* La₂Sb(010) slab in Pnma, 10.1 Å thin film: DFT (PBEsol) density of states within about 0.2 eV of the Fermi level 1.260 states/eV per atom
* SrPd₄Si₂(001) slab in P4₂/mnm, 9.4 Å thin film: r2SCAN+SOC (remark: doubtful) density of states within about 0.2 eV of the Fermi level 0.596 states/eV per atom
* Pb₆SSe₃Te₂ in P4mm, neutral Te_{Se} center (site 1 of 3), calculated in a cell of 24 atoms: HSE06 hybrid DFT calculated widest gap near the Fermi level 0.783 eV, calculated gap between filled and empty levels 0.783 eV
* CoNi₂Al₂ in I4/mmm: EAM (force field) (remark: doubtful: it relaxed to a cell whose proportions differ from the given one's by over 8%; without LO-TO splitting) top optical phonon 413 cm-1
* CdSnSiO5 in C2/c, neutral Si-on-Sn antisite, 48-atom cell, from the pure elements: r2SCAN meta-GGA defect formation energy -2.25 eV
* tetragonal yttrium dicarbide, Se_{C} center, 1 out of 16: DFT (PBEsol) substitution energy 1.20 eV
* Sr₂TeH₂(100) slab in I4/mmm, 8.2 Å thin film: mBEEF electron affinity 1.79 eV
* ordered Ga₁.₅Al₁.₅BP₄ in R3m: HSE06 hybrid DFT (remark: doubtful: it includes the strain energy of another functional's geometry) energy of formation -0.39 eV/atom
* ordered Sn₀.₈Ge₀.₂SSe in Cm, isolated sheet, 2 layers thick: vdW-DF3-opt1 calculated band gap 0.44 eV
* SrRu2Ge2 in I4/mmm: vdW-DF3-opt2 density of states within about 0.4 eV of the Fermi level 0.506 states/eV per atom
* Pd2Ag7 in P-31m: EAM (force field) volume 16.5 Å³/atom
* NbIr2Rh in P4/mmm: HSE06 hybrid DFT energy of formation -0.76 eV/atom
* V₂GaC MAX phase, Hg_{Ga} center, 1 out of 8: SCAN+rVV10 density of states within about 0.4 eV of the Fermi level 0.579 states/eV per atom
* Pd₂AgCu₃(101) slab in P4/mmm, 5.7 Å thin film: r2SCAN meta-GGA calculated band gap 0.00 eV
* Ti2Nb2C3N in R-3m, Hf substituting for Ti, 1 in 8: r2SCAN meta-GGA density of states within about 0.4 eV of the Fermi level 0.335 states/eV per atom
* HfMn₃Pt₁₂ in P4/mmm: r2SCAN meta-GGA density of states within about 0.4 eV of the Fermi level 0.639 states/eV per atom, spin polarisation near the Fermi level 17.10 %, largest spin moment on one atom 4.183 μB
* Ca₂CoC₂N₂ in C2/c, Mn_{Co} center, 1 out of 4: HSE06 hybrid DFT density of states within about 0.4 eV of the Fermi level 0.086 states/eV per atom, spin polarisation near the Fermi level 85.86 %, net spin moment of the cell 2 μB, largest spin moment on one atom 0.990 μB
* Zr₂VTe₆, neutral v_{Te} center (next to 3 Zr) in a sheet, calculated in a cell of 27 atoms: DFT (PBEsol) density of states within about 0.4 eV of the Fermi level 0.535 states/eV per atom, spin polarisation near the Fermi level 26.95 %, largest spin moment on one atom 1.591 μB
* NbV2 in P63/mmc, (10-10) surface, 8.7 Å film: PET-OMAD-S (machine-learned potential) surface energy 2.45 J/m2
* NbW3Mo2 in P4/mmm: SG4 density of states within about 0.2 eV of the Fermi level 0.471 states/eV per atom
* Fe5CoPt4 in Pmmm, (110) surface, 6.5 Å film: r2SCAN meta-GGA (remark: doubtful: this method may have relaxed the cell to another structure than the given one) density of states within about 0.2 eV of the Fermi level 0.615 states/eV per atom, spin polarisation near the Fermi level -59.67 %, largest spin moment on one atom 3.471 μB
* Eu₄Zn₇CuGa₈ in I4̄2m: HISS (remark: not the ground state; doubtful) density of states within about 0.4 eV of the Fermi level 0.319 states/eV per atom
* CaYPt₂(110) slab in P4/mmm, 9.8 Å thin film: HSE06 hybrid DFT work function 3.11 eV
* 2H-ScCuO2 in P63/mmc, Re substituting for Sc, 12.5% Re: DD-r2SCANH (remark: doubtful) calculated widest gap near the Fermi level 1.461 eV, calculated gap between filled and empty levels 1.461 eV; vs experiment: undoped ScCuO2 (phase not stated): optical gap = 3.3 eV